First-principles data

Formula	Symmetry	Functional	Result
Ba4Au9Al13	P-6m2, no. 187	r2SCAN	electronic DOS at the Fermi energy 0.39 per eV per atom
C20H8S2	P21/c, no. 14	r2SCAN+rVV10	electric field gradient (EFG) V_zz at sulfur nuclei 19.5 ×10²¹ V/m²; EFG asymmetry (S) 0.87; S quadrupolar coupling magnitude 32.8 MHz; highest-frequency S NQR line 18.3 MHz
Zn2Ga5Al4	P-1, no. 2	r2SCAN	V/N 16 Å^3/atom
Y3Ag4	I4/mmm, no. 139	r2SCAN	electronic DOS at the Fermi energy 0.45 per eV per atom